First-principles data

rev-vdW-DF2 run on an adlayer of atomic Cl on Ni/Si-terminated NiSi(111), 1.16 nm² cell (remark: not checked against measurements; the surface itself rearranges) finished: integral formation energy per adsorbate at 11.2 nm⁻², referred to gaseous Cl₂ = -1.54 eV
rev-vdW-DF2 run on adsorbed SiF on the (321) surface of molybdenum, 1.11 nm² cell finished: adlayer formation energy per adsorbate at 11.7 nm⁻², from HF(g), SiH₄(g) and H₂(g) = -2.42 eV
RPBE//rev-vdW-DF2 run on SiH(ads) on tetragonal MoSi₂(112), Si termination, 1.24 nm² cell (remark: not checked against measurements; lies above a mixture of thinner and denser layers in rev-vdW-DF2) finished: ΔE_f per adsorbate at 2.4 nm^-2 vs. SiH₄(g) and H₂(g), mean = 0.07 eV
optB88-vdW//rev-vdW-DF2 run on an adlayer of HCOO on Ru(10-11), 0.93 nm² cell finished: adlayer formation energy per adsorbate at 7.6 nm⁻², from H₂O(g), CH₄(g) and H₂(g) = 0.49 eV, adlayer formation energy per adsorbate at 8.6 nm⁻², from H₂O(g), CH₄(g) and H₂(g) = 0.83 eV, adlayer formation energy per adsorbate at 10.8 nm⁻², from H₂O(g), CH₄(g) and H₂(g) = 1.41 eV
RPBE//rev-vdW-DF2 run on adlayer of atomic Ti on Si/Ti-terminated C54-TiSi2(131) (axes a < b < c), 1.11 nm² cell (remark: not checked against measurements; lies above a mixture of thinner and denser layers in rev-vdW-DF2; the program warned about an electronic state) finished: average formation energy per adsorbate at a coverage of 10.9 nm⁻², relative to bulk Ti = 0.11 eV, average formation energy per adsorbate at a coverage of 12.7 nm⁻², relative to bulk Ti = 0.10 eV
rev-vdW-DF2 run on C5H5 adsorbate layer on the iridium (111) surface, 1.61 nm² cell (remark: not checked against measurements) finished: ΔE_f per adsorbate at 4.3 nm^-2 vs. CH₄(g) and H₂(g), mean = 5.05 eV
optB88-vdW//rev-vdW-DF2 run on N-terminated ε-TaN(10-11) with an adsorbed layer of OH, 1.12 nm² cell (remark: not checked against measurements; the surface itself rearranges; at best metastable in rev-vdW-DF2; a forced packing, past saturation) finished: ΔE_f per adsorbate at 14.3 nm^-2 vs. H₂O(g) and H₂(g), mean = -0.97 eV
optB88-vdW//rev-vdW-DF2 run on adlayer of Cp on Si-terminated TiSi(210) (axes b < c < a), 0.97 nm² cell (remark: not checked against measurements; a forced packing, past saturation) finished: ΔE_f per adsorbate at 5.1 nm^-2 vs. CH₄(g) and H₂(g), mean = 5.86 eV
rev-vdW-DF2 run on an adlayer of Cp on Si-terminated Mo5Si3(110), 1.01 nm² cell (remark: not checked against measurements; at best metastable in rev-vdW-DF2) finished: ΔE_f per adsorbate at 6.0 nm^-2 vs. CH₄(g) and H₂(g), mean = 6.11 eV
RPBE//rev-vdW-DF2 run on H/Rh(211) adlayer system with atomic H, 1.07 nm² cell finished: integral formation energy per adsorbate at 0.9 nm⁻², referred to gaseous H₂ = -0.43 eV, integral formation energy per adsorbate at 5.6 nm⁻², referred to gaseous H₂ = -0.43 eV, integral formation energy per adsorbate at 9.4 nm⁻², referred to gaseous H₂ = -0.37 eV, integral formation energy per adsorbate at 11.2 nm⁻², referred to gaseous H₂ = -0.34 eV, integral formation energy per adsorbate at 13.1 nm⁻², referred to gaseous H₂ = -0.34 eV, integral formation energy per adsorbate at 16.9 nm⁻², referred to gaseous H₂ = -0.32 eV
rev-vdW-DF2 run on an adlayer of CN on Co/Si-terminated CoSi2(110), 1.21 nm² cell (remark: not checked against measurements) finished: adlayer formation energy per adsorbate at 0.8 nm⁻², from CH₄(g), NH₃(g) and H₂(g) = 2.38 eV, adlayer formation energy per adsorbate at 3.3 nm⁻², from CH₄(g), NH₃(g) and H₂(g) = 2.46 eV, adlayer formation energy per adsorbate at 4.9 nm⁻², from CH₄(g), NH₃(g) and H₂(g) = 2.44 eV, adlayer formation energy per adsorbate at 6.6 nm⁻², from CH₄(g), NH₃(g) and H₂(g) = 2.53 eV, adlayer formation energy per adsorbate at 8.2 nm⁻², from CH₄(g), NH₃(g) and H₂(g) = 2.64 eV, adlayer formation energy per adsorbate at 9.9 nm⁻², from CH₄(g), NH₃(g) and H₂(g) = 2.79 eV
RPBE//rev-vdW-DF2 run on adsorbed layer of CHC on Al-terminated Al₃Ti(110), 1.4 nm² cell (remark: not checked against measurements; the surface itself rearranges; at best metastable in rev-vdW-DF2; may be far too high, as forms that rebuild the surface were set aside) finished: ΔE_f per adsorbate at 12.9 nm^-2 vs. CH₄(g) and H₂(g), mean = 4.23 eV